Computed values

Mo(110), with half a layer of O in threefold hollows (2×1), surface Mo atom (bonded to O and 10 Mo, and to Br of the adsorbate; 1.1 Å below the adsorbate-free surface's top heavy atom) beside reacted HBr (split into Br (on Mo) and H (on Mo)), coverage 0.89 per nm² | r²SCAN+rVV10 (remark: other products may be lower) | d_Mo-O: 2.07 Å | Mo-Mo bond length (min): 2.61 Å | longest Mo–Mo bond: 3.21 Å | d(Mo–Br_ads): 2.74 Å